First-principles data

- tetragonal NaAcPb2S4(100) surface [I4/mmm, no. 139], 11.8 Å thick film: DFT-PBEsol ionization potential (IP) 4.39 eV
- tetragonal Mg3MnO4(100) surface [I4/mmm, no. 139], 8.5 Å thick film: hybrid DFT (HSE06) (remark: not the ground state) ionization potential (IP) 3.40 eV
- tetragonal Rb3AuI2(100) surface [I4/mmm, no. 139], 5.1 Å thick film: hybrid DFT (HSE06) ionization potential (IP) 5.23 eV
- tetragonal ScAgTe2(001) surface [P-421m, no. 113], 9.1 Å thick film: DFT (r2SCAN) ionization potential (IP) 5.54 eV
- ScAlN2, (001)-oriented film, roughly 8 Å in thickness, a {100} face of the cubic parent, outermost scandium substituted with gallium: HLE17 ionization potential (IP) 5.91 eV
- trigonal Sn2PtSe6 [P-31m, no. 162], 2D sheet, 1-layer: r2SCAN+rVV10 ionization potential (IP) 6.36 eV
- monoclinic Cu2CdSiS3Se(010) surface [Cm, no. 8], 15.5 Å thick film: r2SCAN-L ionization potential (IP) 5.53 eV
- cubic IrPTe(001) surface [P213, no. 198], 6.0 Å thick film: DFT (LDA) ionization potential (IP) 5.14 eV
- sodium monophosphide, (001)-oriented film, with a thickness of about 10 Å: vdW-DF ionization potential (IP) 2.45 eV
- monoclinic CsHgFCl2(010) surface [P21/m, no. 11], 9.0 Å thick film: optB88-vdW (remark: doubtful: the cells may differ in a second way, such as a distortion that only some of them made, so their differences needn't come from the stated change) ionization potential (IP) 6.25 eV
- Cd2Hg2STe3 [R3m], (11-20) surface, 6.7 Å film: HSEsol ionization potential (IP) 5.72 eV
- rhombohedral K4BeP2(11-20) surface [R-3m, no. 166], 11.0 Å thick film: hybrid DFT (HSE06) ionization potential (IP) 2.93 eV